First-principles data

Calculations on AgCs2F6Pd (Fm-3m, #225) with DFT (r2SCAN) yield a site moments (Ag) of -0.11 μB and a site moments (Pd) of 0.82 μB. With r2SCAN+U, we obtain for TlCoCrF6 (Cm) a site moments (Co) of 2.64 μB. With DFT (r2SCAN), we obtain for Y6ZnSn2 (P-62m) a site moments (Zn) of -0.06 μB and a site moments (Sn) of -0.07 μB. With DFT (r2SCAN), we obtain for Ti2CrRh5 (Pbam) a site moments (Cr) of 2.78 μB. Calculations on Mn2Te3 (P63/mcm, #193) with DFT (r2SCAN) yield a site moments (Mn) of 4.13 μB and a site moments (Te) of -0.14 μB. Calculations on CeNi2Si2 (I4/mmm, #139) with DFT (r2SCAN) yield a site moments (Ce) of 0.51 μB. Calculations on rock-salt CeN with DFT (r2SCAN) yield a site moments (Ce) of 0.60 μB and a site moments (N) of -0.05 μB. With r2SCAN+rVV10, we obtain for K4La3Te8U (R-3m, #166) a site moments (U) of 2.83 μB. Calculations on FMo2O3 (Cmcm, #63) with r2SCAN+U yield a site moments (F) of 0.04 μB. Calculations on BaF6MoRb (P-31c, #163) with r2SCAN+U yield a site moments (Mo) of 1.75 μB and a site moments (F) of 0.03 μB. With DFT (r2SCAN), we obtain for BiCuY4 (P21/m, #11) a site moments (Cu) of 0.06 μB. Calculations on Fe2RuTa (P4mm, #99) with DFT (r2SCAN) yield a site moments (Ta) of -0.29 μB and a site moments (Ru) of 0.40 μB. Calculations on CoMn2Sn3 (Cmmm, #65) with DFT (r2SCAN) yield a site moments (Mn) of 3.46 μB and a site moments (Co) of 1.65 μB. Calculations on Pd2SSc6 (P21/c, #14) with DFT (r2SCAN) yield a site moments (Pd) of 0.04 μB. Calculations on PbNp(PO4)2 (R-3) with DFT (r2SCAN) yield a site moments (Np) of 2.65 μB. With DFT (r2SCAN), we obtain for LiMnS8Sc4 (Cm, #8) a site moments (Mn) of 3.70 μB.